* Heusler ScNi$_{2}$Sn, (331) face, no spin: DFT (r2SCAN) surface energy 1.53 J m-2
* FeOsCl8 in Cmcm: r2SCAN+U+rVV10 magnetic moment per atom 0.00 μB/atom
* Eu$_{2}$IBrF$_{2}$ in P4mm: r2SCAN+rVV10 (remark: the magnetic order is undecided) site magnetic moment (max.) 6.78 μB, saturation magnetisation μ_0M_s 1.17 T, energy change from FM to the most stable non-FM ordering 0.0 meV per magnetic atom
* ArTl$_{2}$SiF$_{6}$ in I4/mmm: DFT (r2SCAN) computed band gap 4.76 eV
* Zr$_{3}$Co$_{5}$CuSn$_{3}$ in P3m1: DFT (r2SCAN) formation energy per atom -0.35 eV/atom
* B$_{2}$CN$_{2}$ in R3m: DFT (r2SCAN) computed band gap 2.94 eV
* KTe$_{3}$ in Cmcm: rev-vdW-DF2 magnetic moment per atom 0.00 μB/atom
* LiMg$_{2}$MnO$_{4}$ in Imma: r2SCAN+U computed band gap 0.00 eV
* NbCo$_{3}$Pd$_{4}$ in P4/mmm: DFT (r2SCAN) density 10.46 g/cm^3, cohesive energy E$_{c}$ 4.71 eV/atom
* Pd$_{6}$Al$_{2}$Si in P-62m: DFT (r2SCAN) density 9.23 g/cm^3, energy above the lowest-energy combination of other phases 18 meV/atom, cohesive energy E$_{c}$ 4.81 eV/atom, density of states at the Fermi energy 0.34 per eV per atom
* KAl(CO$_{3}$)$_{2}$ in R-3m, no spin: DFT (r2SCAN) rigidity modulus 39 GPa, Young modulus 100 GPa
* KNaO in C2/c: hybrid DFT (HSE06) magnetic moment per atom 0.00 μB/atom
* BiVO4 in P3121: DFT-PBE magnetic moment per atom 0.00 μB/atom
* HfCrP in Pnma: DFT (r2SCAN) computed band gap 0.00 eV
* KPtGe in P213: DFT (r2SCAN) average volume per atom 25.6 A^3/atom
* Lu$_{4}$V$_{3}$MoO$_{14}$ in R-3m: r2SCAN+U formation energy per atom -3.11 eV/atom